First-principles data

crystal; space group; case; functional; remark; result
NbWCN; Pm; -1% biaxial strain in the (001) plane; DFT (PBEsol); -; V/N 12.5 A^3/atom
Sc3HfN4; Cmmm; -1% axial strain in the [001] direction; DFT (r2SCAN); -; V/N 11.4 A^3/atom
Pb2CdS2Se; C2/m; -; DFT (PBEsol); doubtful: the gap is so narrow that the bands may be inverted; directional harmonic mean hole mass ⟨1/m_h*⟩⁻¹ 0.204 mₑ
HfNbSe2Te2; C2/m; -; rev-vdW-DF2; -; V/N 25.6 A^3/atom